When the (1 0 0) surface of Ga3NPSb [Imm2] (t_film = 5.5 Å) is calculated with HSE03 (remark: doubtful: it includes the strain energy of another functional's geometry), the surface formation energy is 0.58 J/m².